DFT results

Q: What does r2SCAN give for orthorhombic CaZnSnO$_4$ (space group Imma, orthorhombic)?
A: The slope of E$_g$ versus pressure is 23.7 meV/GPa, the theoretical derivative of the band gap with respect to ln V is -3.19 eV, the theoretical derivative of the smallest direct gap with respect to ln V is -3.09 eV and the bulk modulus −V(∂P/∂V) is 135 GPa.